Q: What does r2SCAN ΔSCF on r2SCAN+rVV10 geometries give for a V atom (in C4H13N2OV; bonded to 2 N and O, and to O of the surface) of the adsorbed product of the step O-V(NMe2)3* + H2O → O-V(NMe2)2(OH)* + HNMe2 (earlier: V(NMe2)4 binds at O-H and loses NMe2 as HNMe2) on α-cristobalite SiO2(101) with 4.9 single silanols per nm² (coverage 0.61 per nm²) (remark: not checked against measurements; the product may have lower forms; less sure, as electrons probably drifted into a level that the hole pulls down; about the mean of a spin-split line; less sure for a transition metal in a compound)?
A: The V 2p3/2 core-level binding energy shift ΔEB referenced to V coordinated by O and 3 Cl in the free VOCl3 molecule is -3.62 eV and the final-state (screening) contribution to the V 2p3/2 binding-energy shift relative to V bonded to O and 3 Cl in gaseous VOCl3 is -1.01 eV.